Simulation summary

Q: What does r²SCAN give for Sr2YFeO6 in Fm-3m, cubic (remark: doubtful)?
A: The hole conductivity effective mass (directional harmonic mean) is 1.345 m₀.

Task: estimate the PBEsol result for Cu2NiAl2B2 in Cmmm, orthorhombic.
Answer: E_f -0.05 eV/atom

Task: estimate the r²SCAN result for CoIr3 in Pm-3m (+2.4% biaxial strain in the (001) plane).
Answer: volume 13.7 Å^3/atom

Task: estimate the HSE06 result for BaSrCa2Zn4Ge4 in C2/m (remark: doubtful: it includes the strain energy of another functional's geometry).
Answer: E_f -0.55 eV/atom